compound  symmetry  system  theory  mean density of states in a window of roughly ±0.4 eV centred on E_F [states/eV per atom]
tetragonal intermetallic Ta₄NiAl  P4/mcc  point defect Ga_Al, 1/4 substitution  r2SCAN+SOC  0.679